Relaxed structures from a DFT study of C on O's site next to a vacancy of O in HfO2 (P21/c)

They can include metastable forms and reference structures, such as a clean host or a free molecule. Learned potentials proposed many of the starting structures, and made any amorphous part.

A periodic cell (CHf48O94, charge -1, net moment 1 μB), relaxed in HSE06:
143
Lattice="-4.2489 10.3633 -5.2169 4.2489 10.3633 5.2169 11.0918 -5.1816 -5.2374" pbc="T T T"
Hf 7.771 5.32 -8.898
O 6.189 6.521 -8.025
O 6.644 3.857 -7.669
O 6.637 9.038 -7.719
O 8.472 11.224 -7.06
O 8.488 0.866 -7.037
O 3.372 6.074 -7.046
O 8.508 6.044 -6.948
Hf 5.079 4.962 -6.762
Hf 5.079 10.159 -6.735
Hf 7.3 2.369 -6.321
Hf 2.191 7.557 -6.312
Hf 7.324 7.556 -6.328
O 9.022 -1.724 -6.023
O 9.029 3.441 -6.034
O 3.894 3.485 -6.013
O -1.153 8.621 -6.044
O 3.912 8.643 -6.034
O 9.028 8.652 -6.031
O 5.748 6.447 -5.369
O 10.851 1.233 -5.348
O 5.73 1.262 -5.341
O 0.64 6.433 -5.335
O 10.866 6.436 -5.331
O 0.607 11.612 -5.33
O 5.694 11.62 -5.332
O 10.85 11.603 -5.347
O 6.209 3.926 -5.099
O 1.128 9.107 -5.107
O 6.224 9.119 -5.124
O 8.037 12.066 -4.466
O 8.04 1.715 -4.422
O 2.946 6.898 -4.425
O 8.031 6.933 -4.403
O -2.251 12.085 -4.441
O 2.916 12.092 -4.412
Hf 4.664 7.994 -4.151
Hf 9.811 13.254 -4.216
Hf 9.731 -2.334 -4.113
Hf 4.648 2.813 -4.139
Hf 9.759 2.8 -4.147
Hf -0.448 7.976 -4.14
Hf 9.767 7.996 -4.144
Hf -0.483 13.159 -4.129
Hf 4.642 13.172 -4.134
Hf 6.852 0.227 -3.704
Hf 11.986 0.206 -3.713
Hf 1.764 5.394 -3.702
Hf 6.875 5.402 -3.715
Hf 11.984 5.393 -3.704
Hf 1.754 10.573 -3.693
Hf 6.887 10.599 -3.715
Hf 11.986 10.601 -3.724
Hf 6.872 15.751 -3.703
O 8.574 -0.861 -3.414
O 3.476 4.307 -3.409
O 8.581 4.31 -3.434
O -1.576 9.485 -3.373
O 3.489 9.504 -3.434
O 8.599 9.505 -3.427
O 3.466 14.676 -3.421
O 8.551 14.654 -3.392
O 5.305 1.343 -2.73
O 10.404 1.323 -2.742
O 0.2 6.509 -2.723
O 5.305 6.513 -2.743
O 10.405 6.515 -2.735
O 0.183 11.694 -2.717
O 5.305 11.703 -2.722
O 10.441 11.712 -2.739
O 5.303 16.883 -2.733
O 5.792 -1.334 -2.51
O 0.68 3.849 -2.497
O 10.87 3.844 -2.521
O 5.784 3.851 -2.494
O 0.71 9.02 -2.491
O 5.791 9.023 -2.526
O 10.903 9.027 -2.514
O 0.662 14.202 -2.497
O 5.772 14.217 -2.5
O 2.538 0.882 -1.848
O 7.599 0.869 -1.807
O 2.508 6.045 -1.815
O 7.61 6.042 -1.818
O 12.728 6.073 -1.836
O 2.501 11.23 -1.807
O 7.618 11.245 -1.82
O 2.488 16.406 -1.814
Hf 9.343 10.163 -1.551
Hf 4.226 -0.223 -1.535
Hf -0.896 4.952 -1.525
Hf 4.229 4.968 -1.527
Hf 9.327 4.961 -1.536
Hf -0.877 10.136 -1.496
Hf 4.228 10.146 -1.544
Hf -0.882 15.345 -1.521
Hf 4.189 15.346 -1.532
Hf 1.36 2.363 -1.107
Hf 6.429 2.378 -1.082
Hf 11.537 2.36 -1.098
Hf 1.33 7.544 -1.091
Hf 11.553 7.549 -1.108
Hf 6.451 7.565 -1.11
Hf 1.327 12.738 -1.081
Hf 6.436 12.749 -1.091
Hf 1.278 18.032 -1.052
O 13.157 3.487 -0.857
O 3.045 3.459 -0.81
O 8.142 3.461 -0.813
O 3.054 8.627 -0.837
O 8.175 8.639 -0.833
O 3.046 13.817 -0.8
O 4.885 6.44 -0.131
O 9.991 6.44 -0.128
O 4.869 11.617 -0.105
C 0.227 19.635 0.031
O 0.23 3.88 0.118
O 5.331 3.921 0.121
O 10.437 3.927 0.104
O 0.24 9.093 0.116
O 5.371 9.113 0.05
O 10.473 9.116 0.1
O 0.25 14.283 0.116
O 5.349 14.285 0.116
O 2.076 6.872 0.78
O 7.184 6.911 0.786
O 12.315 6.884 0.776
O 2.083 12.068 0.801
O 7.184 12.09 0.783
O 2.102 17.251 0.802
Hf 3.801 7.971 1.044
Hf 8.904 7.987 1.066
Hf 3.787 13.167 1.091
Hf 6.005 5.415 1.542
Hf 6.013 10.569 1.504
O 2.598 4.289 1.806
O 2.579 9.439 1.762
O 7.744 9.504 1.772
O 2.609 14.662 1.813
O 4.412 6.514 2.486
O 4.444 11.7 2.543
O 4.943 9.011 2.581
Hf 3.356 10.084 3.634
